Simulation summary

crystal  case  functional  remark  binding energy Eb of the hafnium 4f7/2 level with respect to the vacuum level of the surface without adsorbates (calibrated to one measured line) [eV]
amorphous HfO2 with 6.7 OH per nm²  surface Hf atom (bonded to 7 O; 2.6 Å below the adsorbate-free surface's top heavy atom) beside intact adsorbed Hf(NMe2)4, coverage 0.84 per nm²  r2SCAN ΔSCF on r2SCAN+rVV10 geometries  its lab check passed, but had no case like this; one small patch, and a learned potential made the glass; its calibration, in a metal, may not carry over; at best metastable, as a reacted form is lower; a bond of the surface opens; less sure for a transition metal in a compound  21.09